| compound | space group | case | functional | result |
|---|---|---|---|---|
| NaCu2AsSe4 | I-42m | - | r2SCAN meta-GGA | magnetization M 0.0 μ_B/atom |
| AcTa2O6(110) | P4/mmm | - | r²SCAN+rVV10 | WF 2.1 eV |
| KSrBi2O6 | I-42m | - | r2SCAN meta-GGA | ΔEf -1.6 eV/atom |
| CdGe2Te2Br2 | P-3m1 | - | r2SCAN meta-GGA | density 5.24 g/cm³; energy relative to competing phases 1 meV/atom; cohesive energy Ec 2.78 eV/atom |
| T2-MgAl2C2 | - | - | r2SCAN meta-GGA | K0 143 GPa |
| ReIrSi3 | Pbcn | temperature: 300, mass of: Ir, mass: 102.9 | Boltzmann equation in r²SCAN, with Ir's mass set to 102.9 | wave-like tunneling fraction of the lattice thermal conductivity at room temperature from the Boltzmann transport equation in r2SCAN with the mass of one element altered 7.00 %; Γ_4ph/Γ_total of heat-carrying phonons at room temperature (r2SCAN, BTE, mass of one element changed) 7.0 %; κ-weighted median phonon MFP at room temperature with mass substitution on one element (Boltzmann transport, r2SCAN meta-GGA) 59.6 nm; lattice thermal conductivity along the a axis at room temperature from the Boltzmann transport equation in r2SCAN with the atomic mass of one element changed 5.49 W/m·K; phonon thermal conductivity along the b axis at room temperature from r²SCAN Boltzmann transport calculations with the mass of one atomic species modified 6.02 W/m·K; lattice thermal conductivity along the c axis at room temperature (BTE, r2SCAN, one element's mass modified) 7.59 W/m·K |
| aluminium arsenate (AlAsO4) | Cmmm | temperature: 300, grain: 20 | Boltzmann equation in r²SCAN | isotropic average of the lattice thermal conductivity tensor at room temperature (Boltzmann transport, r2SCAN meta-GGA) 49.57 W/m·K; lowest directional κL at room temperature (r2SCAN, phonon BTE) 27.02 W/m·K; ratio of largest to smallest principal lattice thermal conductivity at room temperature from the phonon Boltzmann equation at the r²SCAN level 2.53; mean relative phonon linewidth at room temperature (BTE, r2SCAN) 0.80 %; Wigner coherence term as a fraction of the total lattice thermal conductivity at room temperature (r2SCAN, Boltzmann transport) 1.00 %; mean phonon thermal conductivity κph at room temperature and 20 nm grain size calculated with the r2SCAN functional 14.4 W/m·K |
| CoAg3 | P4/nmm | - | r2SCAN meta-GGA | modulus of elasticity in shear 41 GPa; E 109 GPa |
| Heusler LuNi2Sn | - | - | r2SCAN meta-GGA | ΔEf -0.5 eV/atom |
| A-neodymium(III) oxide | - | carriers: electrons | a thermal average over PBEsol's bands (fitted to HSE06's) | HSE06 conductivity effective mass of electrons 0.807 m0 |
| MgTi3N4 | Pm-3m | spin-orbit: if heavy | phonons alone in r²SCAN, at 300 K | phonon contribution to the electrical resistivity at room temperature at the r2SCAN level, with any spin-orbit coupling (SOC) correction included 22.77 μΩ-cm; electron MFP at room temperature (r²SCAN, incl. SOC correction if any) 5.1 nm |
| Ti2TlC | P63/mmc | spin-orbit: if heavy | the Boltzmann equation for a metal (on r²SCAN's electron-phonon coupling, with PBEsol's spin-orbit correction) | phonon contribution to the electrical resistivity at room temperature at the r2SCAN level, with any spin-orbit coupling (SOC) correction included 13.53 μΩ-cm; intrinsic (phonon-limited) resistivity along the easy transport direction at room temperature 9.80 μΩ-cm; maximum-to-minimum directional resistivity ratio 5.77; electron MFP at room temperature (r²SCAN, incl. SOC correction if any) 16.7 nm; electron Drude lifetime τD at room temperature from r2SCAN, with spin–orbit correction if any 30.2 fs; r2SCAN resistivity of a square wire of width 8 nm at room temperature, including any spin-orbit correction 21.3 μΩ-cm |
| Y2WN4 | Pnma | - | r2SCAN meta-GGA | magnetization M 0.0 μ_B/atom |
| Sn20Te9S30Cl20 | P1 | no spin | r²SCAN+rVV10 | calculated smallest direct gap 0.13 eV |
| ScGeSbTe4 | Pnma | - | derived from AMSET without the carriers' screening of phonons (r²SCAN's bands fitted to HSE06's, with spin-orbit coupling), and from the phonons' Boltzmann equation (r²SCAN+rVV10) | figure of merit zT at 900 K and optimal hole doping, with κl scaled from its 300 K value 0.9 |
| Ga4O3(AsO4)2 | P1 | - | r²SCAN+D4 | ΔEf -1.8 eV/atom |